DFT results

We ran r2SCAN+rVV10 on Tl2SeCl6 [Fm-3m] and found that its conduction-band effective mass is 0.54 m_e.
When monoclinic Cs<sub>3</sub>Y<sub>2</sub>ScS<sub>6</sub> [C2/m] is calculated with r2SCAN+rVV10, the conduction-band effective mass is 0.53 m_e.
When CsMnSbCl6 [P312] is calculated with r2SCAN+U+rVV10, the conduction-band effective mass is 1.90 m_e.
When monoclinic Zn<sub>4</sub>B<sub>2</sub>O<sub>7</sub> [C2] is calculated with r²SCAN, the conduction-band effective mass is 0.49 m_e.